Calculated properties

LaAsSe (No. 64)
functional: r²SCAN+rVV10
mean Bader charge (La): 1.75 e
mean Bader charge (As): -0.54 e
mean Bader charge (Se): -1.21 e

lanthanum stannate pyrochlore
functional: DFT-r2SCAN
mean Bader charge (La): 2.17 e
mean Bader charge (Sn): 2.57 e
mean Bader charge (O): -1.35 e

C16H14FeN2O4S (P-1)
functional: r²SCAN+rVV10
mean Bader charge (N): -1.34 e
mean Bader charge (H): 0.11 e
mean Bader charge (Fe): 1.04 e
mean Bader charge (C): 0.32 e
mean Bader charge (O): -1.20 e
mean Bader charge (S): -0.26 e

Ca2Cu2Ge3 (Cmcm)
functional: DFT-r2SCAN
mean Bader charge (Ca): 1.37 e
mean Bader charge (Cu): -0.18 e
mean Bader charge (Ge): -0.80 e

D023 hafnium trialuminide
functional: DFT-r2SCAN
mean Bader charge (Hf): 0.70 e
mean Bader charge (Al): -0.23 e

La4AgAu3 (No. 6)
functional: DFT-r2SCAN
mean Bader charge (La): 1.42 e
mean Bader charge (Ag): -1.09 e
mean Bader charge (Au): -1.53 e

YFeGa5 (No. 123)
functional: DFT-r2SCAN
mean Bader charge (Y): 1.50 e
mean Bader charge (Fe): -0.22 e
mean Bader charge (Ga): -0.26 e

Ba2LaMoO6 (No. 12)
functional: r²SCAN+U
mean Bader charge (Ba): 1.58 e
mean Bader charge (La): 2.08 e
mean Bader charge (Mo): 2.66 e
mean Bader charge (O): -1.32 e